* F–Sn pair in polar HfO2 with F on a 3-fold site for Δμ(O) = −2 eV: VASP (PBEsol, Makov-Payne) thermal trap depth of the first electron 1.33 eV, relaxation energy for the first trapped electron 1.13 eV, optical ionization energy of the first trapped electron 2.46 eV, Eb -0.137 eV